At the optB88-vdW level, FeNi4(100) (C2/m) (slab thickness = 3.6 Å) shows a work function of 4.86 eV. Measurements on FeNi4 (Fm-3m) find a work function of 5 eV.
At the HSE06@PBE level, ordered MgGe0.5Si0.5O3 (R3) shows a computed maximum bandgap in the neighbourhood of the Fermi energy of 6.205 eV and a computed HOMO-LUMO gap of 6.205 eV.
At the PBE level, a neutral Si-on-Ge antisite in V6GeSi (Pm-3) (32-atom cell) shows a highest spin moment of any atom of 0.057 μ_B.
At the revPBE level, the (100) surface of SrSnP (P4/nmm) (4.3 Å film) shows a work function of 2.98 eV.
At the SevenNet-0 (machine-learned potential) level, Sn2SiGeO8 (P1) shows a G_H of 14.17 GPa, a Hill Young's modulus E_H of 35.09 GPa, a highest Gamma-point phonon wavenumber of the calculated cell of 1007 cm^-1, a SnSiO4–SnGeO4 mixing energy (C2 endmembers as reference) of 5.178 meV atom⁻¹, a polycrystalline Poisson's ratio ν (Hill average) of 0.238 and a polycrystalline longitudinal sound velocity of 3.469 km s⁻¹.
At the LDA level, Pb3SnGe2P6 (P31m) shows an effective mass of electrons of 0.30 mₑ.
According to LDA, cubic cesium hexafluoroaluminate(110) (Fm-3m) (slab thickness = 9.8 Å) has a conduction band minimum below the vacuum level of 1.95 eV.
According to PET-OMAD-S (machine-learned potential), ordered Ga0.75Al0.25N (Pm) has a Debye characteristic temperature from elastic data of 647.6 K.
According to PBE, polar orthorhombic zirconia(100) (slab thickness = 7.9 Å) (remark: doubtful: it includes the strain energy of another functional's geometry) has a surface energy per unit area of 1.06 J/m2. In experiments on ZrO2 (monoclinic, P21/c), the mean surface energy is 1.9 J/m² (surface enthalpy, derived from calorimetric data).
At the PBE+D3(BJ) level, a two-dimensional crystal of ZrS2 (zirconium disulfide) (P6_3/mmc) (number of layers: 4) shows a mean NN distance of 2.574 Å, a thickness d from the bottommost to the topmost atom of 21.18 Å and a mean interlayer d-spacing of 6.011 Å.
At the PBE level, Nb2WCrN2 (P4mm) shows a lattice constant a of 3.065 Å, a cell parameter along the c axis of 7.606 Å, a density ρ of 10.45 g/cm^3, a mean NN distance of 2.119 Å and a shortest interatomic distance d_min of 2.014 Å.
At the PBE level, CaMnSi(100) (P4/nmm) (slab thickness = 9.7 Å) shows a density of electronic states g(E) within roughly 0.2 eV on either side of the Fermi level of 0.730 states/eV per atom, an electron spin polarization in an energy window around E_F of -17.44 % and a highest spin moment of any atom of 2.899 μ_B.